Simulation summary

FePd5Sb (space group P4/mmm) / HSEsol / total magnetic moment per atom 0.00 μB/atom
cubic B6 Co21 Mn2 (space group Fm-3m), (001) biaxial strain, ε = +1.5% / PBEsol / total magnetic moment per atom 0.89 μB/atom
rhombohedral As4 Te3 (space group R-3m), ε_[0001] = +1.5%, uniaxial / rev-vdW-DF2 / E_strained − E_unstrained 0.591 meV atom⁻¹ / axial stress under uniaxial loading (tensile positive) 0.495 GPa
monoclinic Cd5 Hg1 S3 Se2 Te1 (space group Cm), (001) biaxial strain, ε = -0.8% / SevenNet-0 (machine-learned potential) / V/N 29.0 Å³/atom
IrIn2 (space group Fddd), +3% biaxial strain in the (001) plane / optB88-vdW / near-Fermi-level density of states (DOS, window half-width ≈ 0.4 eV) 0.592 states/eV per atom / E_strained − E_unstrained 20.19 meV atom⁻¹ / half-trace of the in-plane stress tensor (compression negative) 4.808 GPa
monoclinic Ni8 Rh1 W2 (space group C2/m) / PBEsol / V/N 11.5 Å³/atom
hexagonal Al1 C6 Si5 Ta12 (space group P-62m) / r²SCAN / E_f -0.57 eV atom⁻¹
tetragonal In1 Lu2 N1 Sc1 (space group P4/mmm), lattice fixed to that of Y2ScInN / PET-OMat-S (machine-learned potential) / arithmetic mean of the Voigt and Reuss shear moduli 62.43 GPa / aggregate Young's modulus Y (VRH) 146.8 GPa / C11 146.4 GPa / C12 31.18 GPa / C13 41.05 GPa / C33 162.9 GPa
rhombohedral S4 Se4 Ti3 W1 (space group R3m) / r²SCAN / near-Fermi-level density of states (DOS, window half-width ≈ 0.4 eV) 0.424 states/eV per atom
TiTaRe3 (space group Fmm2) / AM05 / calculated band-gap energy 0.00 eV
rhombohedral In1 P1 S1 Zn1 (space group R3m) / MACE-MPA-0+D3(BJ) (machine-learned potential) / C44 24.20 GPa / ν_VRH 0.328 / speed of sound (longitudinal, polycrystalline) 4.838 km s⁻¹ / isotropic aggregate V_S 2.446 km s⁻¹ / elastic Debye temperature θ_D 288.2 K
orthorhombic Cd3 Mg1 Se3 Te1 (space group Pmm2), (001) biaxial strain, ε = -1% / PET-OMAD-S (machine-learned potential) / E_strained − E_unstrained 1.517 meV atom⁻¹ / half-trace of the in-plane stress tensor (compression negative) -1.064 GPa
monoclinic Ag2 Hg1 S1 Sn1 Te3 (space group Cc) / HISS / V/N 31.1 Å³/atom
cubic Cu3 Mn1 Te4 (space group P-43m) / LDA / magneto-crystalline anisotropy energy (MAE) per volume (positive values favour an easy axis) 0.000 MJ/m³ / μ_orb of the most magnetic element 0.121 Bohr magnetons / ν_VRH 0.296 / speed of sound (longitudinal, polycrystalline) 2.906 km s⁻¹ / isotropic aggregate V_S 1.564 km s⁻¹ / elastic Debye temperature θ_D 183.4 K
Mn5NiCu4 (space group P3m1) / SevenNet-0 (machine-learned potential) (remark: not the ground state) / E_f 0.18 eV atom⁻¹
Sr2UMgO6 (space group Fm-3m) / PBEsol / static k value 83.5
tetragonal Ca1 Fe2 Si2 (space group I4/mmm), ε_[001] = -1%, uniaxial / LDA (remark: doubtful) / E_strained − E_unstrained 0.375 meV atom⁻¹ / axial stress under uniaxial loading (tensile positive) -1.145 GPa
cubic Co1 Ge1 Ir1 Sc1 (space group F-43m) / PBEsol (remark: without LO-TO splitting) / highest optical phonon frequency at Γ 288 cm-1
triclinic Br1 I2 Na3 (space group P1), ordered P1 structure with 50% unlike-atom pairs / PBEsol / crystal density 2.755 g/cm³ / average nearest-neighbor distance ⟨d_NN⟩ 2.914 Å / a 8.366 Å / unit-cell parameter b 8.391 Å / cell length c 8.426 Å
cubic Cd1 Pt1 Sn1 (space group F-43m) / rVV10 / C44 19.34 GPa / ν_VRH 0.392 / speed of sound (longitudinal, polycrystalline) 3.256 km s⁻¹ / isotropic aggregate V_S 1.373 km s⁻¹ / elastic Debye temperature θ_D 162.1 K
Sc4ZrAg (space group P4/mmm) / MACE-MPA-0 (machine-learned potential) / B_0 52 GPa
tetragonal Au2 Ga2 Sr1 (space group P4/nmm) / HISS+SOC / near-Fermi-level density of states (DOS, window half-width ≈ 0.2 eV) 0.352 states/eV per atom
tetragonal Co1 In6 (space group P4/mmm) / PBEsol / V/N 22.6 Å³/atom
TiMnTe4 (space group C2/m) / r²SCAN+rVV10 / minimum distance from Ti to its nearest neighbors 2.749 Å / longest Ti–neighbour distance in the first coordination sphere 2.764 Å